DFT results

Crystal, Space group, Case, Theory, ΔR between polarizations at 1425 nm [points]
TaHgS2, "Pmc21, No. 26", "wavelength: 1425, thickness: 10", r2SCAN, 57